Calculated properties

Formula  System  Theory  Remark  Result
(10-14) facet of CoCl2  reaction Co* + THF(g) → Co(THF)* at a top Co atom (originally bonded to 5 Cl), 1.49 nm² cell  HSE06-D3(BJ)//r2SCAN+rVV10  not checked against measurements  ligand uptake energy (negative = exothermic) -0.93 eV
amorphous InGaZnO4 cooled from the melt at 270 K/ps  O atom (bonded to 1 In, 1 Ga and 2 Zn; 3.93 Å from the defect) at interstitial H (charge -1; as a hydroxyl; nearest metals Ga at 2.6 Å, Zn at 2.6 Å, Ga at 2.7 Å, Zn at 2.7 Å and In at 3.0 Å)  LAK on r2SCAN geometries  such values missed their lab check; a learned potential made the glass; it may ionize in a larger cell; metals trap two of the electrons, and in HSE06 such forms are almost never as stable as charge +1; includes a lasting rearrangement of the glass  ¹⁷O QCC (C_Q) 2.10 MHz
gaseous ZrBr3  name: zirconium tribromide  ωB97M-V//ωB97X-D3(BJ)  -  Zr 4d contribution to the orbital from which the electron is removed in vertical ionisation 73 %; Zr 5s contribution to the orbital from which the electron is removed in vertical ionisation 21 %; contribution from outside the free atoms' occupied shells to the orbital emptied by vertical ionisation 5 %; r.m.s. radius of the orbital that loses an electron on vertical ionisation 1.5 Å
Ga in place of one Si atom 0.6 Å below the Si-terminated hexagonal MoSi2(10-11) surface  -  rev-vdW-DF2  -  Ga height above the topmost atoms of the clean surface -0.39 Å; off-center displacement of Ga 0.19 Å; shortest Ga–Si distance 2.60 Å; shortest Ga–Mo distance 2.66 Å; net Bader charge of Ga 0.11 e; Δr_max (host atoms) 0.06 Å